Calculated properties

At the r2SCAN+rVV10//rev-vdW-DF2 level, the reaction N2H4* → 2 NH2* on Rh(211) precovered with 1.7 hfac per nm² (1.78 nm² cell, hfac: hexafluoroacetylacetonate) (remark: not checked against measurements; the layer rearranges into a higher form than its reference, and a lower one may exist; the layer has a lower arrangement that the search missed; the search may have missed a lower arrangement of the layer; the slab's lower magnetic state isn't used) shows a reaction energy with each species adsorbed separately of -1.68 eV.